First-principles data

orthorhombic C$_2$Ge$_3$Si$_4$Sn in Imm2 was studied in r2SCAN, where its wavenumber of the lowest-lying optical phonon at the Brillouin zone centre (negative if imaginary) equals 51.08 cm-1.